DFT results

| Formula | System | Theory | Remark | Reaction energy of the ligand's uptake [eV] |
|---|---|---|---|---|
| CoCl2(10-14) with one added CoCl2 unit | reaction Co(N2H4)* + N2H4(g) → Co(N2H4)2* at the added Co atom (originally bonded to 4 Cl), 1.49 nm² cell | r2SCAN+rVV10 | not checked against measurements | -1.60 |
| fluorinated m-HfO2(-111) with 18.3 F/nm² | reaction Hf(hfac)* + F* + Hhfac(g) → Hf(hfac)2* + HF(g) at a top Hf atom (originally bonded to 6 F; already out on the surface, 6.3 Å from its lattice site), for a reconstructed variant of the surface, lateral cell area 1.31 nm² | RPBE//r2SCAN+rVV10 | not checked against measurements; crowded by its periodic images; the surface has many rebuilt forms, and lower ones may exist; the surface is metastable, as it has a lower form | -0.13 |
| bare (100) facet of CoO | reaction Co(Me2amd)* + H(Me2amd)(g) → Co(Me2amd)2* + H* (on O) (Me2amd = N,N'-dimethylacetamidinate) at a top Co atom (originally bonded to 5 O), 1.42 nm² slab cell | r2SCAN+rVV10 | not checked against measurements; a state may be metastable; crowded by its periodic images; includes a rearrangement of the surface | -1.55 |
| bare anatase TiO2(101) | reaction Ti(dmae)2* + Hdmae(g) → Ti(dmae)3* + H* (on O) (dmae = 2-dimethylaminoethoxide) at a top Ti atom (originally bonded to 5 O), 1.55 nm² cell | r2SCAN+rVV10 | not checked against measurements; a state may be metastable; crowded by its periodic images | -0.52 |
| AlF3/α-AlF3(01-12) with one AlF3 unit added | reaction Al* + F* + CH3COOH(g) → Al(CH3COO)* + HF(g) at the added Al atom (originally bonded to 5 F), 1.92 nm² slab cell | ωB97M-V//r2SCAN+rVV10 | not checked against measurements; a state may be metastable | -0.52 |
| fivefold site on the (01-12) surface of FeF3 | reaction Fe* + F* + CH4(g) → Fe(CH3)* + HF(g) at a top Fe atom (originally bonded to 5 F), 1.33 nm² slab cell | rev-vdW-DF2//r2SCAN+rVV10 | not checked against measurements; its electronic state is in doubt | 1.04 |
| β-phase ZrF4(100) | reaction Zr(CF3COO)* + F* + CF3COOH(g) → Zr(CF3COO)2* + HF(g) at a top Zr atom (originally bonded to 6 F), 1.54 nm² slab cell | HSE06-D3(BJ)//r2SCAN+rVV10 | not checked against measurements | 0.08 |
| surface-fluorinated β-Ga2O3(010), 11.6 F nm⁻² | reaction Ga(NH2)2* + F* + NH3(g) → Ga(NH2)3* + HF(g) at a top Ga atom (originally bonded to 3 F and 2 O), 1.37 nm² slab cell | HSE06-D3(BJ)//r2SCAN+rVV10 | not checked against measurements; a state may be metastable; the surface is metastable, as it has a lower form | 0.43 |
| fluorinated MgO(111), with 13.1 F per nm² | reaction Mg* + F* + Al(CH3)3(g) → Mg(CH3)* + AlF(CH3)2(g) at a top Mg atom (originally bonded to 3 O and 3 F), 1.22 nm² slab cell | ωB97M-V//r2SCAN+rVV10 | not checked against measurements | 0.97 |
| ZrF4 in amorphous form | reaction Zr(acac)3* + F* + Hacac(g) → Zr(acac)4* + HF(g) at a top Zr atom (originally bonded to 6 F), 1.39 nm² slab cell | r2SCAN+rVV10 | not checked against measurements; a state may be metastable; crowded by its periodic images; one site of one small amorphous model | 0.96 |
| LaCl3(10-10) | reaction LaI2* + Cl* + HI(g) → LaI3* + HCl(g) at a top La atom (originally bonded to 8 Cl), 1.96 nm² cell | HSE06-D3(BJ)//r2SCAN+rVV10 | not checked against measurements; a state may be metastable | -0.04 |
| CuCl(110) | reaction Cu(CH3CN)* + CH3CN(g) → Cu(CH3CN)2* at a top Cu atom (originally bonded to 3 Cl), 1.60 nm² cell | rev-vdW-DF2//r2SCAN+rVV10 | not checked against measurements; the whole slab distorted, so it may not be the real surface | -0.85 |